Computed values

compound & case & theory & remark & average net cation charge from Bader analysis in cation layer 1 from the surface, mean of both surfaces [e] & average net cation charge from Bader analysis in cation layer 2 from the surface, mean of both surfaces [e] & average net cation charge from Bader analysis in cation layer 3 from the surface, mean of both surfaces [e] & average net cation charge from Bader analysis in cation layer 4 from the surface, mean of both surfaces [e] & average net cation charge from Bader analysis in cation layer 5 from the surface, mean of both surfaces [e] & average net cation charge from Bader analysis in cation layer 6 from the surface, mean of both surfaces [e] \\
\hline
freestanding Hf$_{0.5}$Zr$_{0.5}$O$_{2}$ membrane with (100) faces and 12 cation layers, derived from the monoclinic P21/c polymorph & Hf and Zr in alternate planes, bare & r2SCAN+rVV10 & not checked against measurements & 2.57 & 2.65 & 2.66 & 2.66 & 2.66 & 2.66 \\